According to r²SCAN, an O atom (bonded to 1 In and 2 Zn at 1.89 to 2.03 Å) in InGaZnO4 in a low-density amorphous state at 5.24 g/cm³ (defect-free, quenched sample 7) (remark: such values missed their lab check; a learned potential made the glass; the sign means little, as η is near 1) has a quadrupole coupling C_Q of ¹⁷O of 3.51 MHz and a field-gradient asymmetry η of 0.94.